| crystal | space group | system | functional | result |
|---|---|---|---|---|
| Ta₃PdIr₂ | P4/mmm, tetragonal | - | PBEsol+DMFT | largest lasting moment of a d shell in the paramagnet 0.010 μB; largest instantaneous moment of a d shell 0.812 μB; mass enhancement of the quasiparticles 1.004 |
| Co₅Ni₆Al | Immm, orthorhombic | - | PBEsol+DMFT | largest lasting moment of a d shell in the paramagnet 1.148 μB; largest instantaneous moment of a d shell 1.714 μB; mass enhancement of the quasiparticles 2.417 |
| MnNiGa₂ | P4/mmm, tetragonal | lattice fixed to that of MnPdGa₂ | PBEsol+DMFT | largest lasting moment of a d shell in the paramagnet 2.858 μB; largest instantaneous moment of a d shell 3.189 μB |
| Nb₂Re₇ | P-3m1, trigonal | - | PBEsol+DMFT | largest lasting moment of a d shell in the paramagnet 0.077 μB; largest instantaneous moment of a d shell 1.676 μB; mass enhancement of the quasiparticles 1.013 |
| Cr₄GeC₂As | P-6m2, hexagonal | - | PBEsol+DMFT | largest lasting moment of a d shell in the paramagnet 0.873 μB; largest instantaneous moment of a d shell 2.146 μB; mass enhancement of the quasiparticles 1.972 |
| C1b MnPtSn | - | - | PBEsol+DMFT | largest lasting moment of a d shell in the paramagnet 3.814 μB; largest instantaneous moment of a d shell 3.930 μB |
| LiLuNiPb | F-43m | - | PBEsol+DMFT | largest lasting moment of a d shell in the paramagnet 0.025 μB; largest instantaneous moment of a d shell 0.974 μB |
| CdSrCrSnO₆ | F-43m, cubic | - | PBEsol+DMFT | largest lasting moment of a d shell in the paramagnet 1.936 μB; largest instantaneous moment of a d shell 2.285 μB |
| TiMnPdCd | Pmmm, orthorhombic | (010) biaxial strain, ε = +0.75% | PBEsol+DMFT | largest lasting moment of a d shell in the paramagnet 2.008 μB; largest instantaneous moment of a d shell 2.732 μB |
| NaLi2CrF6 | R-3 | on the lattice of NaLi2MoF6 | PBEsol+DMFT | largest lasting moment of a d shell in the paramagnet 2.942 μB; largest instantaneous moment of a d shell 3.022 μB |
| W₃NbSe₈ | P-6m2, hexagonal | - | PBEsol+DMFT | largest lasting moment of a d shell in the paramagnet 0.228 μB; largest instantaneous moment of a d shell 1.709 μB; mass enhancement of the quasiparticles 1.123 |
| V₂MoO₆ | P-31m, trigonal | lattice fixed to that of Ta₂MoO₆ | PBEsol+DMFT | largest lasting moment of a d shell in the paramagnet 1.895 μB; largest instantaneous moment of a d shell 2.169 μB |